Calculated properties

Task: estimate the HISS result for Nb1 Sn2 Ta1 Y2 (P-4m2, #115) (+1.5% shear strain between [110] and [001]).
Answer: calculated energy gap 0.00 eV

Q: What does r²SCANh give for Bi1 Fe1 Ga2 O6 (R3, #146) (remark: not the ground state)?
A: The calculated energy gap is 2.42 eV.

Q: What does DFT-HSE06 give for Cr1 Li1 O4 Rb1 (P31c, #159)?
A: The calculated energy gap is 4.51 eV.

Q: What does MVS give for Hf1 S1 Se2 Ta1 Te1 (Pm, #6) (+2.4% biaxial strain in the (001) plane, other dimensions held)?
A: The calculated energy gap is 0.00 eV.

Q: What does M08-SO give for C₃H₉ClSi (P2₁/m, #11) (+5.4% shear strain between [001] and [010])?
A: The calculated energy gap is 9.10 eV.

In experiments on Nb1 O2 (I41/a), the band gap is 0.88 eV.
Task: estimate the mBEEF result for Nb1 O2 (I4₁/amd, #141).
Answer: calculated energy gap 0.00 eV

Q: What does rev-vdW-DF2 give for Bi3 Sb1 Se1 Te5 (Pm, #6) (+1% biaxial strain in the (001) plane) (remark: doubtful: the gap is so narrow that the bands may be crossed or inverted)?
A: The calculated energy gap is 0.06 eV.

Q: What does r²SCANh give for Al7 P1 Sb6 (I-4m2, #119) (+1.5% uniaxial strain along [100], other dimensions held)?
A: The calculated energy gap is 1.54 eV.

Q: What does DFT-HSE06 give for Hf3 Mo2 Se9 Te1 (P3m1, #156)?
A: The calculated energy gap is 0.00 eV.

Q: What does DFT-r2SCAN give for Au3 Ti1 (Pmmn, #59)?
A: The calculated energy gap is 0.00 eV.

Task: estimate the DFT-r2SCAN result for Ti2RuNiBi2 (I-42d).
Answer: calculated energy gap 0.41 eV

Experiment gives Bi2 Se3 (tetradymite, R-3m) a band gap of 0.27 eV (298 K).
Task: estimate the DFT-HSE06 result for Bi2 Se3 (P31c, #159).
Answer: calculated energy gap 1.31 eV